Simulation summary

| compound | system | method | remark | result |
|---|---|---|---|---|
| bare (111)-oriented iridium surface | O atom (in Cl2MoO; bonded to Mo, and to Ir of the surface) of the adsorbed product of the step MoO2Cl2 → MoOCl2* + O*, areal coverage of 0.98 per square nanometer | r2SCAN+rVV10 | the product may have lower forms | r(O-Mo) 1.74 Å; interatomic distance of the O-Ir bond (adsorbate to substrate) 2.14 Å; height relative to the topmost heavy atom of the surface before adsorption 2.2 Å |
| H–Ge(111) (one Ge–H bond per top-layer atom) | O atom (in ClMoO2; bonded to Mo; one of 2 alike) of the adsorbed product of the step Ge-H* + MoO2Cl2 → Ge-MoO2Cl* + HCl, areal coverage of 0.80 per square nanometer | r2SCAN+rVV10 | the product may have lower forms | r(O-Mo) 1.69 Å; height relative to the topmost heavy atom of the surface before adsorption 2.9 Å |